DFT results

Na1 S2 Yb1 (R-3m), neutral interstitial H atom (H_i), 28-atom cell, μ_i = μ_i(pure element)
functional: DFT-PBEsol
formation energy: 1.86 eV